DFT results

* cubic CoSi2 (110) deposited on orthorhombic Ca3SiO (001): r2SCAN+rVV10 closest atomic contact across the interface 2.45 angstrom, dipole-induced potential shift at the interface 3.06 eV
* orthorhombic V2B3 (010) deposited on monoclinic Ag2SiS3 (001): r2SCAN+rVV10 closest atomic contact across the interface 2.09 angstrom, dipole-induced potential shift at the interface -0.63 eV
* cubic ZrIr3 (111) deposited on hexagonal MoTe2 (0001): r2SCAN+rVV10 closest atomic contact across the interface 2.64 angstrom, dipole-induced potential shift at the interface 0.58 eV
* fergusonite NdNbO4 (110) deposited on SiO2 (001) [P41212]: r2SCAN+rVV10 closest atomic contact across the interface 1.61 angstrom
* tetragonal TaTe4 (100) deposited on monoclinic LuTaO4 (11-1): r2SCAN+rVV10 closest atomic contact across the interface 3.00 angstrom, dipole-induced potential shift at the interface -0.72 eV
* tetragonal Pd4Se (100) deposited on tetragonal SrTiN2 (001): r2SCAN+rVV10 closest atomic contact across the interface 2.06 angstrom, dipole-induced potential shift at the interface 2.69 eV
* P-3m1 ZrTe2(0001) on F-43m BN(110): r2SCAN+rVV10 closest atomic contact across the interface 3.39 angstrom, dipole-induced potential shift at the interface -0.17 eV
* cubic NiAl (110) deposited on monoclinic TiS3 (001): r2SCAN+rVV10 closest atomic contact across the interface 2.23 angstrom, dipole-induced potential shift at the interface -0.07 eV